| compound | symmetry | system | theory | remark | result |
|---|---|---|---|---|---|
| orthorhombic lithium manganese dioxide | - | double counting: following, kelvin: 600 | PBEsol+DMFT at 600 K, paramagnetic | - | paramagnetic bandgap Eg calculated with DMFT 1.8 eV; largest long-lived local moment along one axis in paramagnetic DMFT 3.9 μB; maximum instantaneous local moment along a single axis (DMFT) 3.96 μB |
| Au5Ag3S4 | P-1 | - | r²SCAN+rVV10 | - | calculated VBM–CBM gap 1.47 eV |
| CuZn2AlTe4 | I-42m | - | HSE06 | - | calculated Eg (direct) 2.26 eV |
| RhRuSiAs | Pmn2_1 | - | PBEsol | - | D_calc 8.98 g/cm³; density of states at the Fermi energy 0.20 per eV per atom |
| tungsten(IV) chloride (WCl4) | Fdd2 | - | r²SCAN | - | maximum local magnetic moment 1.00 μB; magnetisation μ0M 0.00 T; ferromagnetic stabilization energy relative to the lowest competing magnetic order -46 meV per magnetic atom |
| ZrPb3O8 | R-3 | - | r²SCAN | - | bulk modulus 181 GPa |
| NiBaSiO4 | Pna2_1 | - | a study of an altermagnet's splitting in HSE06 (with r²SCAN+U's k-mesh correction) | from a coarse k-mesh | average altermagnetic spin splitting (HSE06) 0.016 eV |
| H6O13CaS3 | R3c | - | r²SCAN+rVV10 | - | magnetization M 0.00 μB per atom |
| ottemannite (Sn2S3) | Pnma | - | PBE | - | magnetization M 0.00 μB per atom |
| TaMoN | P4/nmm | - | PBE | - | D_calc 12.90 g/cm³; energy above the lowest-energy combination of other phases -2 meV per atom; cohesion energy 7.33 eV per atom; density of states at the Fermi energy 0.25 per eV per atom |
| Ta2ReNi2 | I4/mmm | - | PBE | - | D_calc 15.21 g/cm³; cohesion energy 7.08 eV per atom; density of states at the Fermi energy 0.50 per eV per atom |
| NbCs2F6 | C2/m | - | r²SCAN | the magnetic order is undecided | magnetization M 0.11 μB per atom |
| CaSnO3 | Pnma | - | r²SCAN+rVV10 | - | magnetization M 0.00 μB per atom |
| Hf4Os7Si6 | Im-3m | - | PBE | - | D_calc 14.03 g/cm³; energy above the lowest-energy combination of other phases 25 meV per atom; cohesion energy 7.23 eV per atom; density of states at the Fermi energy 0.19 per eV per atom |
| MoCo3 | R-3m | - | r²SCAN | - | maximum local magnetic moment 1.27 μB; magnetisation μ0M 0.00 T; magnitude of the spin polarisation of the Fermi-level density of states 0.0 %; ferromagnetic stabilization energy relative to the lowest competing magnetic order -15 meV per magnetic atom |
| trisodium phosphide (Na3P) | Fm-3m | - | LAK | - | calculated VBM–CBM gap 1.76 eV |